Crystal	Space group	Theory	Mean distance from Zr to its 4 nearest neighbours [Å]
Au4Cu2ZrPbTe8	Amm2	r2SCAN meta-GGA	2.792
ZrTiFe2H2	C2/m	r2SCAN meta-GGA	2.224
Zr2GeSiO8	C2	DFT (PBEsol)	1.943
ZrSnGeSiO₈	No. 1	DFT (PBEsol)	1.945
ZrTiNi₂InSb	No. 43	HSE06 hybrid DFT	2.627